orthorhombic Ti4Mn3Rh (Pmmm)
functional: DFT (r2SCAN)
ρλ figure of merit along the worst transport axis: 16.0 ×10⁻¹⁶ Ω m²
spin polarization of the current: -23 %

rhombohedral TlVCl6 (R-3)
functional: r2SCAN+rVV10 shifted to the HSE06 gap
calculated optical absorption onset relative to E_g: 0.14 eV
threshold energy for direct absorption of 10 per micrometer: 1.79 eV
linear absorption coefficient (direct transitions, 589 nm): 37 per μm
photovoltaic efficiency limit of a 0.5 μm film from direct optical transitions: 25.0 %

rhombohedral Sc4Cu2AgAl (R-3m)
functional: DFT (r2SCAN)
occupation n_3p per Al atom: 2.8
mean energy of the filled aluminum 3p states measured from the Fermi level: -2.24 eV

Ta2Nb2C3 (C2/m)
functional: DFT (r2SCAN)
ρλ figure of merit along the worst transport axis: 16.9 ×10⁻¹⁶ Ω m²

orthorhombic K(NH3)2NH2 (C222_1)
functional: r2SCAN+rVV10
energy separation between the two highest valence bands: 0.00 eV

rhombohedral CaMgAsBr (R-3m)
functional: r2SCAN+rVV10
G: 17.9 GPa
E-modulus: 44.6 GPa
Poisson ratio: 0.25
density ρ: 3.42 g/cm³
hydrostatic bulk modulus: 26.3 GPa
Ranganathan–Ostoja-Starzewski anisotropy index: 1.1

hexagonal Hf2NbZn6 (P6/mmm)
functional: DFT (r2SCAN)
real permittivity ε′ at 633 nm: 3.6
imaginary permittivity ε″ at 633 nm: 17

cubic Co2PtTe4 (Fd-3m)
functional: DFT (r2SCAN)
calculated energy gap including spin-orbit interaction: 0.00 eV

monoclinic Hf4Cr2In5 (P2/m)
functional: DFT (r2SCAN)
net magnetic moment μ: 0.45 μ_B/atom

RuIr5Ga6 (Immm)
functional: DFT (r2SCAN)
interband imaginary permittivity ε″ at 0.5 eV: 14
interband imaginary permittivity ε″ at 0.75 eV: 17
interband imaginary permittivity ε″ at 1 eV: 17
interband imaginary permittivity ε″ at 1.25 eV: 20
interband imaginary permittivity ε″ at 1.5 eV: 19
interband imaginary permittivity ε″ at 2 eV: 16

tetragonal Zr2Ti5Ni2Zn (P4/mbm)
functional: DFT (r2SCAN)
width of the energy range where the principal components of Re ε differ in sign: 0.00 eV
avg. Im ε_inter for λ from 800 to 2500 nm: 44

tetragonal CaTi2Ir2 (I4/mmm)
functional: DFT (r2SCAN)
CIE L*: 71
CIE a*: 0.00
b*: 0.00
chroma in the CIE L*a*b* colour space: 0.00